First-principles data

Q: What does optB88-vdW give for the (110) surface plane of ZrAuZn2 in #225 (6.7 Å thick) (remark: doubtful: it includes the strain energy of another functional's geometry)?
A: The surface formation energy is 1.28 J m-2.